Calculated properties

When Mn3Ni5Be8 in I4/mmm is calculated with r2SCAN+rVV10, the crystal density is 6.00 g cm⁻³, the energy relative to competing phases is 41 meV per atom, the atomization energy per atom is 4.44 eV/atom and the DOS at the Fermi level is 0.28 per eV per atom.

When CsRbHgCl4 in Ama2 is calculated with r2SCAN meta-GGA, the crystal density is 3.69 g cm⁻³, the energy relative to competing phases is 23 meV per atom and the atomization energy per atom is 2.66 eV/atom.